Computed values

According to DFT-r2SCAN, Cl2 F4 Rb2 W1 in C2/m has a shortest distance between two atoms of 1.946 Å.
At the DFT-HSE06 level, the Cr2 Ta1 W1 (1 1 0) surface in Fm-3m (4.3 Å slab) shows a calculated band gap of 0.00 eV.
According to DFT-r2SCAN, V_Pt^{0} (site 1 of 4) in Fe2 Pt9 Zn1 in P4/mmm (48-site supercell) has a density of states within about 0.4 eV of the Fermi level of 0.681 states/eV per atom, a spin polarisation near the Fermi level of -6.42 %, a net spin moment of the cell of 37.4 μB and a largest spin moment on one atom of 3.578 μB.
At the DSH level, Sn_Zn^{0} in Ga2 N4 Sn1 Zn1 in I-4 (40-site supercell) shows a calculated widest gap near the Fermi level of 1.481 eV and a calculated gap between filled and empty levels of 0.452 eV.
According to mBEEF, V_Sb^{0} (site 2 of 3) in As3 Ga2 In4 Sb3 in P3m1 (36-site supercell) (remark: doubtful) has a net spin moment of the cell of 0.333 μB and a largest spin moment on one atom of 0.031 μB.
According to r2SCAN+D3(BJ)-ATM, the Mg3 Y1 Zn3 (0001) surface in P63/m (11.4 Å slab) has a surface energy of 1.20 J/m².
At the DFT (LDA) level, Ag_Cu (next to 10 Cu and 2 Ti) in Cu8 Ti1 in I4/mmm (on 1 of 24 sublattice sites) shows a density of states within about 0.4 eV of the Fermi level of 0.650 states/eV per atom.
At the DFT-PBEsol level, the Co2 Pr1 Si2 (1 0 0) surface in I4/mmm (3.9 Å slab) shows a calculated band gap of 0.00 eV.
According to DFT (LDA), a sheet of CrI3 in R-3 (1 layer) has a net magnetic moment of 0.75 μB per atom.
According to rVV10, As_i^{0} in Al4 As3 P1 in Pm (relative to the pure elements, supercell of 32 atoms) (remark: doubtful: it includes the strain energy of another functional's geometry) has a formation energy of 3.41 eV.
According to vdW-DF2, Ga_Cu in 2H-ScCuO2 in P63/mmc (on 1 of 8 sublattice sites) has a calculated widest gap near the Fermi level of 1.549 eV and a calculated gap between filled and empty levels of 1.549 eV. Experiment gives undoped ScCuO2 (phase not stated) an optical gap of 3.3 eV.
At the DFT-PBEsol level, Ti5Cu2Ni in I4/mmm shows a shear modulus (Hill average) of 26.98 GPa, a Young's modulus (Hill average) of 76.12 GPa, a highest zone-centre vibration of the computed cell of 256.1 cm⁻¹, a Poisson's ratio (Hill average) of 0.411, a longitudinal speed of sound in a polycrystal of 5.345 km/s and a transverse speed of sound in a polycrystal of 2.082 km/s.